crystal; symmetry; system; method; remark; result; lab value
(010)-oriented Sr2SbSnP surface; P21/m; 4.4 Å thick film; PET-OMat-S (machine-learned potential); -; surface energy σ 0.45 J m-2; -
(11-20)-oriented Zn2CuBa surface; R3m; 4.3 Å thick film; DFT-PBEsol; -; work function 2.93 eV; -
TaAlPb2O6; R-3; neutral tantalum antisite on the lead site, 40-atom supercell; BLYP; -; "total spin magnetic moment of the cell 3 μ_B; largest local spin magnetic moment μ_spin 1.411 μ_B"; -
Cu2O; Cmcm; (100) surface, 3.7 Å film; DFT (r2SCAN); -; CBM depth below vacuum 4.10 eV; Cu2O (cuprite, Pn-3m): electron affinity = 3.1 eV (300 K, approximate value)
ZrSn3S4Se4; C2/m; -; DFT-PBEsol; -; formation energy -0.60 eV per atom; -
(110)-oriented FeCo surface; Pm-3m; 9.9 Å thick film; TM; -; magnetic moment per atom 2.27 Bohr magnetons per atom; -
Ag3NaK2C6N6; P-31m; neutral missing nitrogen atom, 36-atom supercell; DFT (r2SCAN); -; "mean radial displacement of the defect's first coordination shell (positive outward) -0.261 Å; maximum atomic displacement in the host lattice 0.275 Å"; -
PtFeHf4; P4/mcc; neutral missing platinum atom, 24-atom supercell; r2SCAN+rVV10; -; DOS near E_F (about ±0.4 eV) 1.020 states/eV per atom; -
Ta3Ru4Cu; Pmmm; neutral Ru vacancy (next to 2 Cu, 6 Ru and 6 Ta), 32-atom cell, from the pure elements; hybrid DFT (HSE06); doubtful: it includes the strain energy of another functional's geometry; defect formation energy 2.69 eV; -
InAgSe2; R-3m; tantalum incorporated on the silver sublattice, 1 out of 13; hybrid DFT (HSE06); -; theoretical energy gap between occupied and unoccupied states 0.000 eV; -
MgC2; P42/mnm; sulfur incorporated on the magnesium sublattice, 1 out of 16; evGW0@r2SCAN; -; "theoretical largest eigenvalue gap in the neighborhood of the Fermi level 3.510 eV; theoretical energy gap between occupied and unoccupied states 3.510 eV"; -
rock-salt SnSe; -; lead incorporated on the tin sublattice, 1 out of 16; DFT-PBEsol; -; substitution energy -0.16 eV; -